compound & symmetry & method & remark & calculated smallest direct band-gap energy Eg,dir [eV] \\
\hline
DyTmH2Cl4 & P-6m2 & HSE06 hybrid DFT & 4f levels left out & 5.40 \\